Simulation summary

crystal  case  functional  remark  thermodynamic threshold energy at 0 K [eV]
the gas-phase dissociative ionization e⁻ + nBu → 1-C4H8 + H⁺ + 2 e⁻  parent molecule: butyl radical  B2GP-PLYP-D3(BJ)//ωB97X-D3(BJ)  not checked against measurements  14.96